First-principles data

We ran GGA-PBE on Cl on the S site in Cu2S in I41/amd (under +0.75% of biaxial strain in the (001) plane, 1 in 8) (remark: doubtful: it includes the strain energy of another functional's geometry) and found that its substitutional energy is 1.08 eV.

When Au substituting for Pt in PtPdSi in I-4m2 (under +3% of biaxial strain in the (001) plane, 1 in 8) is calculated with SevenNet-0 (machine-learned potential), the substitutional energy is 1.03 eV.

When In substituting for Ti in B2 TiZn in Pm-3m (1 in 16) is calculated with PET-OMat-S (machine-learned potential), the substitutional energy is 0.81 eV.

We ran GGA-PBE on Zn substituting for Co in orthorhombic CoTe2 in Pnnm (1 in 8) and found that its substitutional energy is 0.55 eV.

We ran GGA-PBEsol on Ga substituting for Si (site 4 of 4) in SnSi4C3Ge2 in Cm (1 in 12) and found that its substitutional energy is 0.19 eV.

When Ga on the Si site (site 3 of 3) in ordered Ge0.25Si0.75 in Pmma (1 in 24) is calculated with LDA (remark: doubtful: it includes the strain energy of another functional's geometry), the substitutional energy is 0.64 eV.

We ran GGA-PBEsol on Co on the Pt site in Ni9Pt2Mn in P2/m (1 in 4) and found that its substitutional energy is 0.34 eV.

We ran TPSS on In on the Sn site in ζ′-SnAu5 (1 in 4) (remark: doubtful: it includes the strain energy of another functional's geometry) and found that its substitutional energy is -0.01 eV.

We ran PET-OMat-S (machine-learned potential) on Si substituting for N (site 6 of 6) in GaAlN2 in P3m1 (1 in 24) and found that its substitutional energy is 6.19 eV.

We ran GGA-PBEsol on Mo on the Nb site in AlB2-type NbB2 (1 in 8) and found that its substitutional energy is 1.31 eV.

We ran WC on As substituting for Se (next to 1 Cd, 2 Hg and 1 Zn) in Cd2ZnHgSSe3 in Pm (1 in 12) and found that its substitutional energy is 1.53 eV.

We ran rVV10 on Ti substituting for Zr (site 1 of 2) in HfZr2S2Se2Te2 in C2 (1 in 6) and found that its substitutional energy is 0.82 eV.